DFT results

formula & symmetry & system & functional & net magnetic moment μ [Bohr magnetons per atom] \\
\hline
LaMnIn5 & P4/mmm & - & r2SCAN meta-GGA & 0.5 \\
RuFeRhGa(110) & No. 216 & 4.2 Å thick film & DFT (PBEsol) & 0.8 \\